DFT results

At the r2SCAN meta-GGA level, Co2FePtNi2 (space group P4mm) shows a net spin moment of 1.43 μ_B/atom. According to SevenNet-l3i5+D3(BJ) (machine-learned potential), InGaPSb (space group R3m) (-3% axial strain in the [11-20] direction) has a mean atomic volume of 26.7 A^3/atom. At the PBEsol+D3 level, Sr2LuInTe4 (space group P2/m) shows a modulus of rigidity (Hill average) of 25.23 GPa, a Hill Young's modulus EH of 63.12 GPa, a Poisson's ratio (Hill) of 0.251, a longitudinal wave velocity of the polycrystalline aggregate of 3.495 km/s, a polycrystalline shear wave velocity of 2.015 km/s and a Debye temperature (elastic) of 208.5 K. According to MACE-MPA-0 (machine-learned potential), Mg7S2Te5 (space group R3m) has a modulus of rigidity (Hill average) of 14.54 GPa, a Hill Young's modulus EH of 39.24 GPa, a C11 of 67.89 GPa, a C12 of 34.87 GPa, a C13 of 28.01 GPa and a C33 of 72.98 GPa.